First-principles data

r2SCAN+rVV10 on rev-vdW-DF2 geometries run on adsorbate-free Mo(110) surface, ordered monolayer of the phosphonic acid C7H9O3P (R-PO(OH)2 → RPO3H* + ½ H2, R = benzyl), 4.09 × 10¹⁴ molecules/cm², 2 per cell (remark: not checked against measurements) finished: reaction energy per molecule relative to the uncoated surface and gas-phase molecules (negative = favorable) = -3.42 eV, Φ_bare = 4.77 eV
optB88-vdW on rev-vdW-DF2 geometries run on pristine GaN(10-10), ordered monolayer of C6H6O (R-OH → RO* + H*, R = phenyl, H* on a surface anion), 4.06 × 10¹⁴ molecules/cm², 2 per cell (remark: not checked against measurements) finished: reaction energy per molecule relative to the uncoated surface and gas-phase molecules (negative = favorable) = -3.06 eV
r2SCAN+rVV10 on rev-vdW-DF2 geometries run on hydroxylated rutile SnO2(110), with 4.7 terminal OH and 4.7 bridging OH per nm², ordered monolayer of the aminosilane C12H29NSi (O-H* + R-SiMe2(NMe2) → O-SiMe2R* + HNMe2, R = octyl), 3.11 × 10¹⁴ molecules/cm², 2 per cell (remark: not checked against measurements; sensitive to the slab's thickness) finished: reaction energy per molecule relative to the uncoated surface and gas-phase molecules (negative = favorable) = -0.79 eV
BEEF-vdW on rev-vdW-DF2 geometries run on adsorbate-free Ti(0001) surface, ordered monolayer of the phosphonic acid C10H6F17O3P (R-PO(OH)2 → RPO3H* + ½ H2, R = 1H,1H,2H,2H-perfluorodecyl), 2.69 × 10¹⁴ molecules/cm², 1 per cell (remark: not checked against measurements; r2SCAN+rVV10's magnetism here may be an artefact; a packing that reacted further is lower, so the layer may not last; without spin, though the layer may be magnetic) finished: reaction energy per molecule relative to the uncoated surface and gas-phase molecules (negative = favorable) = -4.38 eV
BEEF-vdW on rev-vdW-DF2 geometries run on adsorbate-free Pd(111) surface, ordered monolayer of the carboxylic acid C9H18O2 (R-COOH → RCOO* + ½ H2, R = octyl), 4.36 × 10¹⁴ molecules/cm², 2 per cell (remark: not checked against measurements; r2SCAN+rVV10's magnetism here may be an artefact) finished: reaction energy per molecule relative to the uncoated surface and gas-phase molecules (negative = favorable) = -0.46 eV, Φ_bare = 5.47 eV
BEEF-vdW on rev-vdW-DF2 geometries run on bare α-Al2O3(1-102) slab, ordered monolayer of the amine C12H27N (R-NH2 → RNH2*, R = dodecyl), 2.74 × 10¹⁴ molecules/cm², 2 per cell (remark: not checked against measurements) finished: reaction energy per molecule relative to the uncoated surface and gas-phase molecules (negative = favorable) = -2.12 eV
optB88-vdW on rev-vdW-DF2 geometries run on bare TiC(100), ordered monolayer of the thiol C6H6S (R-SH → RS* + ½ H2, R = phenyl), 3.57 molecules per nm², 1 per cell (remark: not checked against measurements) finished: reaction energy per molecule relative to the uncoated surface and gas-phase molecules (negative = favorable) = -1.21 eV
BEEF-vdW on rev-vdW-DF2 geometries run on pristine RuAl(110), ordered monolayer of the alkyne C6H10 (R-C≡CH → RCC* + ½ H2, R = butyl), 3.19 × 10¹⁴ molecules/cm², 2 per cell (remark: not checked against measurements; r2SCAN+rVV10's magnetism here may be an artefact) finished: reaction energy per molecule relative to the uncoated surface and gas-phase molecules (negative = favorable) = -1.80 eV, Φ_bare = 4.91 eV
rev-vdW-DF2 run on adsorbate-free Au(111) surface, ordered monolayer of the alcohol C10H5F17O (R-OH → RO* + ½ H2, R = 1H,1H,2H,2H-perfluorodecyl), 2.75 × 10¹⁴ molecules/cm², 1 per cell (remark: not checked against measurements; without the herringbone reconstruction) finished: reaction energy per molecule relative to the uncoated surface and gas-phase molecules (negative = favorable) = 0.19 eV, area-normalized reaction energy with respect to the uncoated substrate and the vapor (negative values favorable) = 0.5 eV/nm², Φ_bare = 5.47 eV
optB88-vdW on rev-vdW-DF2 geometries run on adsorbate-free Re(0001) surface, ordered monolayer of the carboxylic acid C13H26O2 (R-COOH → RCOO* + ½ H2, R = dodecyl), 5.08 × 10¹⁴ molecules/cm², 1 per cell (remark: not checked against measurements) finished: reaction energy per molecule relative to the uncoated surface and gas-phase molecules (negative = favorable) = -2.82 eV
r2SCAN+rVV10 on rev-vdW-DF2 geometries run on (0001)-oriented β-Si3N4 functionalized with OH (6.0 nm⁻²) and NH (6.0 nm⁻²), ordered monolayer of the silanetriol C7H10O3Si (O-H* + R-Si(OH)3 → O-Si(OH)2R* + H2O, R = benzyl), 4 × 10¹⁴ molecules/cm², 2 per cell (remark: not checked against measurements; the silanes aren't cross-linked; the uncoated surface has a lower, rebuilt form) finished: reaction energy per molecule relative to the uncoated surface and gas-phase molecules (negative = favorable) = -0.87 eV
optB88-vdW on rev-vdW-DF2 geometries run on bare rutile TiO2(110), ordered monolayer of the sulfonic acid C18H38O3S (R-SO3H → RSO3* + H*, R = octadecyl, H* on a surface anion), 5.23 molecules per nm², 2 per cell (remark: not checked against measurements; sensitive to the slab's thickness; not every molecule is bonded to the surface; protons moved, so the layer isn't quite the equation's product) finished: reaction energy per molecule relative to the uncoated surface and gas-phase molecules (negative = favorable) = -3.72 eV
BEEF-vdW on rev-vdW-DF2 geometries run on pristine TiN(100), ordered monolayer of the alcohol C10H5F17O (R-OH → RO* + ½ H2, R = 1H,1H,2H,2H-perfluorodecyl), 3.2 × 10¹⁴ molecules/cm², 2 per cell (remark: not checked against measurements) finished: reaction energy per molecule relative to the uncoated surface and gas-phase molecules (negative = favorable) = -1.93 eV, Φ_bare = 3.14 eV
r2SCAN+rVV10 on rev-vdW-DF2 geometries run on bare WC(0001), ending in W, ordered monolayer of the carboxylic acid C5H10O2 (R-COOH → RCOO* + ½ H2, R = butyl), 4.55 × 10¹⁴ molecules/cm², 1 per cell (remark: not checked against measurements; a carboxylate has bent over, and binds through its carbon too) finished: reaction energy per molecule relative to the uncoated surface and gas-phase molecules (negative = favorable) = -2.32 eV
r2SCAN+rVV10 on rev-vdW-DF2 geometries run on adsorbate-free Cu(100) surface, ordered monolayer of the sulfonic acid C6H6O3S (R-SO3H → RSO3* + ½ H2, R = phenyl), 4.51 × 10¹⁴ molecules/cm², 2 per cell (remark: not checked against measurements) finished: reaction energy per molecule relative to the uncoated surface and gas-phase molecules (negative = favorable) = -2.02 eV, Φ_bare = 4.65 eV
optB88-vdW on rev-vdW-DF2 geometries run on bare Ni(111), ordered monolayer of the phosphonic acid C11H26NO3P (R-PO(OH)2 → RPO3H* + ½ H2, R = 11-aminoundecyl), 4.81 molecules per nm², 1 per cell (remark: not checked against measurements) finished: reaction energy per molecule relative to the uncoated surface and gas-phase molecules (negative = favorable) = -2.95 eV
rev-vdW-DF2 run on pristine MgO(100), ordered monolayer of the phosphonic acid C12H27O3P (R-PO(OH)2 → RPO3H* + H*, R = dodecyl, H* on a surface anion), 3.25 × 10¹⁴ molecules/cm², 2 per cell (remark: not checked against measurements) finished: reaction energy per molecule relative to the uncoated surface and gas-phase molecules (negative = favorable) = -3.08 eV, area-normalized reaction energy with respect to the uncoated substrate and the vapor (negative values favorable) = -10.0 eV/nm²
BEEF-vdW on rev-vdW-DF2 geometries run on bare NiAl(110), ordered monolayer of the alkyne C14H26 (R-C≡CH → RCC* + ½ H2, R = dodecyl), 4.33 molecules per nm², 1 per cell (remark: not checked against measurements) finished: reaction energy per molecule relative to the uncoated surface and gas-phase molecules (negative = favorable) = -1.66 eV, Φ_bare = 4.93 eV
rev-vdW-DF2 run on adsorbate-free Al(111) surface, ordered monolayer of the carboxylic acid C19H38O2 (R-COOH → RCOO* + ½ H2, R = octadecyl), 3.63 × 10¹⁴ molecules/cm², 1 per cell (remark: not checked against measurements; a thicker slab binds a little more weakly) finished: reaction energy per molecule relative to the uncoated surface and gas-phase molecules (negative = favorable) = -3.19 eV, area-normalized reaction energy with respect to the uncoated substrate and the vapor (negative values favorable) = -11.6 eV/nm²
BEEF-vdW on rev-vdW-DF2 geometries run on pristine AlN(10-10), ordered monolayer of the thiol C7H8S (R-SH → RS* + H*, R = benzyl, H* on a surface anion), 3.24 × 10¹⁴ molecules/cm², 1 per cell (remark: not checked against measurements) finished: reaction energy per molecule relative to the uncoated surface and gas-phase molecules (negative = favorable) = -3.14 eV
BEEF-vdW on rev-vdW-DF2 geometries run on adsorbate-free Nb(110) surface, ordered monolayer of the thiol C8H18S (R-SH → RS* + ½ H2, R = octyl), 3.72 × 10¹⁴ molecules/cm², 2 per cell (remark: not checked against measurements) finished: reaction energy per molecule relative to the uncoated surface and gas-phase molecules (negative = favorable) = -2.98 eV, Φ_bare = 4.68 eV
BEEF-vdW on rev-vdW-DF2 geometries run on bare tetragonal SrTiO3(001), SrO-ended, ordered monolayer of the carboxylic acid C19H38O2 (R-COOH → RCOO* + H*, R = octadecyl, H* on a surface anion), 4.95 × 10¹⁴ molecules/cm², 3 per cell (remark: not checked against measurements) finished: reaction energy per molecule relative to the uncoated surface and gas-phase molecules (negative = favorable) = -2.97 eV
r2SCAN+rVV10 on rev-vdW-DF2 geometries run on Si(111) surface whose outermost atoms are each bonded to one terminal H, ordered monolayer of the alkene C13H27N (Si-H* + R-CH=CH2 → Si-CH2CH2R*, R = 11-aminoundecyl), 3.13 × 10¹⁴ molecules/cm², 2 per cell (remark: not checked against measurements) finished: reaction energy per molecule relative to the uncoated surface and gas-phase molecules (negative = favorable) = -2.38 eV
BEEF-vdW on rev-vdW-DF2 geometries run on adsorbate-free Rh(111) surface, ordered monolayer of the phosphonic acid C4H11O3P (R-PO(OH)2 → RPO3H* + ½ H2, R = butyl), 4.02 × 10¹⁴ molecules/cm², 1 per cell (remark: not checked against measurements) finished: reaction energy per molecule relative to the uncoated surface and gas-phase molecules (negative = favorable) = -1.16 eV, Φ_bare = 5.36 eV